Simulation summary

r2SCAN+rVV10 predicts that MoO2Br2 adsorbed on a full inhibitor layer of (dimethylamino)trimethylsilane (bound by SiMe3(NMe2) + H* → SiC3H9* + C2H7N; 2.7 per nm²), less one molecule per cell, on amorphous Al2O3 with 7.2 OH per nm² (1.11 nm² cell) (remark: one patch of a glass that a learned potential made; the slab has a lower form) has a shortest distance from the molecule's O to the surface's H of 1.71 Å, a shortest distance from the molecule's Mo to the surface's O of 2.13 Å, a height of the precursor's Mo relative to the undisturbed layer's topmost non-H atom of -1.7 Å and a net Bader charge of the adsorbed molecule of -0.15 e. r2SCAN+rVV10 predicts that trimethoxy(propyl)silane adsorbed on SiOCH model surface of methylated a-SiO2 (2.8 Si-CH3/nm², 1.4 OH/nm²) (cell footprint 1.45 nm²) (remark: one patch of a glass that a learned potential made; the slab may have a lower form) has a shortest distance from the molecule's O to the surface's H of 1.65 Å and a net Bader charge of the adsorbed molecule of 0.04 e.